DFT results

compound & space group & system & method & remark & result \\
\hline
NiLaAs & P6_3/mmc & lattice fixed to that of LaNiSb & PBEsol+DMFT & - & max. long-lived d moment (PM state) 0.057 μB; max. instantaneous d moment 0.989 μB; quasiparticle mass enhancement 1/Z 1.195 \\
RhCs3F6 & C2/m & - & BLYP & - & calculated E_gap 2.27 eV \\
AgAuSc & P4/mmm & - & DFT-HSE06 & - & calculated E_gap 0.00 eV \\
Ga2Si2Se7 & C2/m & - & PBEsol+D3(BJ) & doubtful: it includes the strain energy of another functional's geometry & formation enthalpy -0.16 eV atom⁻¹ \\